First-principles data

Within optB88-vdW, cubic Mo$_4$HfSc (space group F$\bar{4}$3m) (at 5 GPa) is found to have a D(E) averaged from about 0.2 eV below to about 0.2 eV above E$_F$ of 0.749 states/eV per atom.